Calculated properties

copper (Fm-3m), Mo impurity on the (111) surface, Mo substituting for a surface-layer Cu atom at the foot of the close-packed B-type step (triangular microfacet) on unreconstructed vicinal (332), terrace width 11.7 Å, one Mo per 7.6 Å of step / DFT-PBEsol / height above the unrelaxed step edge -2.01 Å / offset from the unrelaxed step edge towards the lower terrace 0.80 Å / shortest Mo-Cu distance 2.51 Å